amorphous SiO₂ functionalized with Si-CH₃ at 4.1 groups per nm², etch step (*O)2Si(CH3)2 + HF(g) + NH3(g) → (*O)SiF(CH3)2 + *OH + NH3(g) (HF breaking the Si-O back bond, with NH3 as the proton's relay), at the Si that starts bonded to O at 1.64, O at 1.65, C at 1.84 and C at 1.85 Å, whose 1.64 Å bond breaks, 1.45 nm² cell by RPBE//r²SCAN+rVV10 (remark: r2SCAN+rVV10 missed its lab check on barriers; may include the release of crowding strain; one patch of a glass that a learned potential made; one site of one small amorphous model) → activation barrier relative to the adsorbed reactants 1.23 eV, saddle-point energy relative to the separated-reactant asymptote 0.72 eV, E(TS) − E(adsorbed products) 1.35 eV